Simulation summary

crystal & space group & system & theory & energy relative to the unstrained cell [meV/atom] & mean in-plane stress, positive in tension [GPa] \\
\hline
rhombohedral Ga$_4$Al$_3$P$_3$Sb$_4$ & R3m & -1.6% biaxial strain parallel to (0001) & DFT (PBEsol) & 5.737 & -2.280 \\
rhombohedral RbPrSe$_2$ & R$\bar{3}$m & +2.4% biaxial strain parallel to (10$\bar{1}$0) & MACE-MPA-0 (machine-learned potential) & 7.925 & 1.497 \\